Simulation summary

The (110) facet of cubic Fe-Ru-Pb compound Fe<sub>2</sub>RuPb [Fm-3m] (6.5 Å slab) was studied in DFT-PBE (remark: doubtful: it includes the strain energy of another functional's geometry), where its surface energy per unit area equals 0.8 J m⁻².
alpha-Al2O3 [R-3c] was studied in PBE0@PBE, where its theoretical widest band gap in the vicinity of the Fermi level equals 8.695 eV and its theoretical occupied-unoccupied gap equals 8.695 eV. Measurements on it find a band gap of 8.8 eV (α (sapphire)).